Simulation summary

According to DFT (r2SCAN), cubic perovskite SrFeO3 (Pm-3m) (+2% biaxial strain in the (111) plane, other dimensions held) has a mean density of states in a window of roughly ±0.2 eV centred on EF of 0.143 states/eV per atom, a near-EF spin polarization of 41.49 %, a maximum atom-resolved spin moment of 3.439 Bohr magnetons and a mean in-plane stress (negative in compression) of 7.375 GPa. Experiment gives unstrained SrFeO3 (perovskite, Pm-3m) an ordered moment of 2.7 μB (for Fe, 77 K, helical spin structure).
At the SCAN+rVV10 level, TaMo2C2 (#166) (remark: doubtful: it includes the strain energy of another functional's geometry) shows a ΔEf of -0.26 eV per atom.
According to PET-OMat-S (machine-learned potential), PbSn2ZnTe4 (Pmm2) has a cell volume per atom of 32.5 Å³/atom.
At the LAK level, W5Te8 (#12) (with the lattice vectors of Cr5Te8) shows a mean density of states in a window of roughly ±0.4 eV centred on EF of 0.552 states/eV per atom.
According to evGW0@r2SCAN, KInBr3 (#146) has a computed band gap of 3.62 eV.
At the DFT (r2SCAN) level, Cu2InGa4 (#12) (+3% equibiaxial strain in (100), other strain components zero) (remark: doubtful) shows an E_strain of 14.43 meV per atom.
At the HISS level, MgZnPt6 (#225) shows a mean density of states in a window of roughly ±0.2 eV centred on EF of 0.626 states/eV per atom.
At the DFT (r2SCAN) level, Ga6InP6Sb (R3m) shows a density of 4.500 g/cm³, a nearest-neighbor distance averaged over all atoms of 2.387 Å, a lattice parameter along the a axis of 3.967 Å, a lattice constant c of 68.31 Å and an In-site bond length averaged over the 4 nearest neighbours of 2.504 Å.